Simulation summary

Ca₂Ni₃ [P-3m1, #164] by MS-B86bl -> V/N 23 Å3/atom
C₁₁H₁₇NSe₃ [P1, #1] by r2SCAN+D3(BJ) -> V/N 10 Å3/atom
RbRaF6 [P3] by r2SCAN meta-GGA -> V/N 18 Å3/atom
pyrochlore Lu2V2O7 [Fd-3m], at 4 GPa by DFT (PBEsol) -> V/N 11 Å3/atom
Si₂HCl₅ [P2₁/c, #14], pressure: 1.5 GPa by PET-MAD-S 1.6+D3(BJ) (machine-learned potential) -> V/N 23 Å3/atom
ScNbMn₄ [P4/mmm, #123] by DFT (PBEsol) -> V/N 13 Å3/atom
Hf3Ta3In2 [I4mm] by r2SCAN+SOC -> V/N 20 Å3/atom
Ga₂BPAs₂ [Imm2, #44] by DFT (PBEsol) -> V/N 18 Å3/atom
CoCuAl [I4mm, #107], pressure: 8 GPa by HSE06 hybrid DFT -> V/N 11 Å3/atom
LiCu₂InTiSe₄ [P-42m, #111] by r2SCAN meta-GGA -> V/N 25 Å3/atom
Au₃Ni₄ [C2/m, #12] by PET-OMat-S (machine-learned potential) -> V/N 14 Å3/atom
CaMg₃La₂Ni₄ [C222, #21] by N12 -> V/N 20 Å3/atom